At the optB88-vdW//rev-vdW-DF2 level, the dissociative step H₂* → 2 H* on the Rh(111) slab precovered to 2.5 Me-amd nm⁻² (1.57 nm² cell, Me-amd: N,N'-dimethylacetamidinate) (remark: the same calculation in rev-vdW-DF2 missed its lab check on clean surfaces' barriers; the clean surface's cell may differ in width) shows a transition-state destabilization relative to the clean surface, both energies referenced to the gas (positive = less stable) of 0.09 eV.
According to optB88-vdW//rev-vdW-DF2, the reaction Ru(C2H5)Cp(CO)2* → RuCp(CO)2* + C2H5* on Ru(10-15) precovered with 1.8 (Cp) per nm² (simulation cell of 1.69 nm² in the surface plane) (remark: the same calculation in rev-vdW-DF2 missed its lab check on clean surfaces' barriers; the barrier may be far too high, as the path may not begin at the reactant's lowest pose; it binds differently on the clean surface) has a transition-state destabilization relative to the clean surface, both energies referenced to the gas (positive = less stable) of 0.22 eV.
At the rev-vdW-DF2 level, the reaction AlCl3* → AlCl2* + Cl* on Al-terminated θ-CuAl2(001) precovered with 6.8 I per nm² (1.46 nm² cell) (remark: this method missed its lab check on clean surfaces' barriers; the saddle has no imaginary mode on a rigid slab; the surface itself rearranges; the layer rearranges into a higher form than its reference, and a lower one may exist; it binds differently on the clean surface) shows a transition-state destabilization relative to the clean surface, both energies referenced to the gas (positive = less stable) of 1.81 eV.
According to rev-vdW-DF2, the reaction Ir(C2H4)2(Cp)* → Ir(C2H4)(Cp)* + C2H4* on Ir(111) precovered with 1.9 (Cp) per nm² (simulation cell of 1.61 nm² in the surface plane) (remark: this method missed its lab check on clean surfaces' barriers; the layer has a lower arrangement that the search missed; the barrier may be too high, as the path starts above the reactants' lowest state; it binds differently on the clean surface; the clean surface's value is doubtful) has a transition-state destabilization relative to the clean surface, both energies referenced to the gas (positive = less stable) of 0.23 eV.
According to optB88-vdW//rev-vdW-DF2, the reaction SiH2Cl2* → SiHCl2* + H* on Si-terminated Mo3Si(110) precovered with 5.9 I per nm² (1.35 nm² cell) (remark: the same calculation in rev-vdW-DF2 missed its lab check on clean surfaces' barriers; it binds differently on the clean surface) has a transition-state destabilization relative to the clean surface, both energies referenced to the gas (positive = less stable) of 2.12 eV.
At the RPBE//rev-vdW-DF2 level, the MoCl₄* + Si* → MoCl₃* + SiCl* step on Si-terminated tetragonal MoSi₂(112) bearing a Si precoverage of 16.9 atoms per nm² (simulation cell of 1.24 nm² in the surface plane) (remark: the layer has a lower arrangement that the search missed; the surface itself rearranges; the layer rearranges into a lower form than its reference; the clean surface's value is doubtful) shows a transition-state destabilization relative to the clean surface, both energies referenced to the gas (positive = less stable) of -0.28 eV.
According to optB88-vdW//rev-vdW-DF2, the reaction CH3OH* → CH3O* + H* on Mo(321) precovered with 1.8 acac per nm² (1.67 nm² cell, acac: acetylacetonate) (remark: the same calculation in rev-vdW-DF2 missed its lab check on clean surfaces' barriers; the layer has a lower arrangement that the search missed; the clean surface's cell may differ in width) has a transition-state destabilization relative to the clean surface, both energies referenced to the gas (positive = less stable) of 0.14 eV.
At the r²SCAN+rVV10//rev-vdW-DF2 level, the reaction Ni(iPr-amd)2* → Ni(iPr-amd)* + iPr-amd* on Al/Ni-terminated NiAl(110) precovered with 21.9 Ni per nm² (1.64 nm² cell, iPr-amd: N,N'-diisopropylacetamidinate) (remark: the same calculation in rev-vdW-DF2 missed its lab check on clean surfaces' barriers; the barrier may be far too high, as the path may not begin at the reactant's lowest pose; the surface itself rearranges; may include the slab's own magnetism; the program warned about an electronic state; the clean surface was searched harder than the layer; it binds differently on the clean surface) shows a transition-state destabilization relative to the clean surface, both energies referenced to the gas (positive = less stable) of -2.41 eV.
At the optB88-vdW//rev-vdW-DF2 level, the reaction Ru(Me-amd)2(CO)2* → Ru(CH3NC(CH3)NCH2)(Me-amd)(CO)2* + H* on Al-terminated RuAl(100) precovered with 2.5 CH3 per nm² (1.61 nm² cell, Me-amd: N,N'-dimethylacetamidinate) (remark: the same calculation in rev-vdW-DF2 missed its lab check on clean surfaces' barriers; the barrier may be far too high, as the path may not begin at the reactant's lowest pose; it binds differently on the clean surface) shows a transition-state destabilization relative to the clean surface, both energies referenced to the gas (positive = less stable) of -0.68 eV.
According to optB88-vdW//rev-vdW-DF2, the reaction SiH3Cl* → SiH3* + Cl* on Co/Si-terminated CoSi(100) precovered with 1.9 (Cp) per nm² (1.56 nm² cell) (remark: the same calculation in rev-vdW-DF2 missed its lab check on clean surfaces' barriers; the barrier may be too high, as the path starts above the reactants' lowest state; the clean surface's value is doubtful; the clean surface's cell may differ in width) has a transition-state destabilization relative to the clean surface, both energies referenced to the gas (positive = less stable) of 0.04 eV.
At the r²SCAN+rVV10//rev-vdW-DF2 level, the reaction AlCl3* → AlCl2* + Cl* on Al-terminated Al3Ti(110) precovered with 6.4 I per nm² (1.4 nm² cell) (remark: the same calculation in rev-vdW-DF2 missed its lab check on clean surfaces' barriers; the layer has a lower arrangement that the search missed; the saddle has no imaginary mode on a rigid slab; getting through the layer probably has a higher barrier; the saddle is mainly another motion than the bond's breaking; it binds differently on the clean surface) shows a transition-state destabilization relative to the clean surface, both energies referenced to the gas (positive = less stable) of 2.50 eV.
At the RPBE//rev-vdW-DF2 level, the reaction Si2H6* → 2 SiH3* on Ni-terminated δ-Ni2Si(100) (axes b < a < c) precovered with 5.7 Cl per nm² (simulation cell of 1.05 nm² in the surface plane) (remark: a lower path, on which other bonds change too, may exist; the clean surface was searched harder than the layer) shows a transition-state destabilization relative to the clean surface, both energies referenced to the gas (positive = less stable) of 2.20 eV.
According to RPBE//rev-vdW-DF2, dissociation of adsorbed WOCl₄ into WOCl₃* and Cl* on Si-terminated WSi₂(112) (tetragonal phase) bearing 3.2 N(CH₃)₂ per nm² (simulation cell of 1.24 nm² in the surface plane) (remark: the layer rearranges into a higher form than its reference, and a lower one may exist; the clean surface was searched harder than the layer; the clean surface's value is doubtful) has a transition-state destabilization relative to the clean surface, both energies referenced to the gas (positive = less stable) of 1.78 eV.
At the rev-vdW-DF2 level, the reaction Ti(N(CH3)2)2Cl2* → Ti(N(CH3)2)Cl2* + N(CH3)2* on Al-terminated γ-TiAl(110) precovered with 3.7 N(CH3)2 per nm² (1.37 nm² cell) (remark: this method missed its lab check on clean surfaces' barriers; the layer rearranges into a higher form than its reference, and a lower one may exist; it binds differently on the clean surface) shows a transition-state destabilization relative to the clean surface, both energies referenced to the gas (positive = less stable) of 3.62 eV.
According to RPBE//rev-vdW-DF2, the SiH₃SiH₂SiH₂–H bond-breaking step Si₃H₈* → SiH₃SiH₂SiH₂* + H* on Si-terminated NbSi₂(101̄2) with 7.8 CH₃ nm⁻² preadsorbed (simulation cell of 1.53 nm² in the surface plane) (remark: the surface itself rearranges; may include a further rebuilding of the surface; getting through the layer probably has a higher barrier; it binds differently on the clean surface) has a transition-state destabilization relative to the clean surface, both energies referenced to the gas (positive = less stable) of 1.08 eV.
According to optB88-vdW//rev-vdW-DF2, the SiHCl₃* → SiCl₃* + H* step on a NiSi(111) slab with Ni/Si termination and 1.9 Me-amd per nm² already adsorbed (1.54 nm² cell, Me-amd: N,N'-dimethylacetamidinate) (remark: the same calculation in rev-vdW-DF2 missed its lab check on clean surfaces' barriers; the layer rearranges into a higher form than its reference, and a lower one may exist; the search may have missed a lower arrangement of the layer; the clean surface's cell may differ in width) has a transition-state destabilization relative to the clean surface, both energies referenced to the gas (positive = less stable) of -0.05 eV.